* free-standing (100) slab of polar orthorhombic (Pca21) ZrO2 with 6 cation layers, polar axis [001], H2O-covered surfaces (3 H2O/26 Å² each): r²SCAN+rVV10 (remark: not checked against measurements; some molecules are loosely bound and turn easily; sensitive to the arrangement of H) (d_1,2 − d_bulk)/d_bulk for cation planes numbered from the face with higher E_vac 0.1 %, (d_2,3 − d_bulk)/d_bulk for cation planes numbered from the face with higher E_vac 0.0 %, (d_3,4 − d_bulk)/d_bulk for cation planes numbered from the face with higher E_vac 0.0 %, (d_4,5 − d_bulk)/d_bulk for cation planes numbered from the face with higher E_vac 0.0 %, (d_5,6 − d_bulk)/d_bulk for cation planes numbered from the face with higher E_vac 0.1 %